Formula  Symmetry  Case  Method  DOS near E_F (about ±0.4 eV) [states/eV per atom]
LaY4Ag  P4/mmm  copper dopant on a silver site (Cu_Ag), 1/4 substitution  r²SCAN  1.389
IrNi3Si2  Pmc2_1  copper dopant on a nickel site (Cu_Ni) (next to 8 Ni and 5 Si), 1/12 substitution  GGA-PBEsol  0.290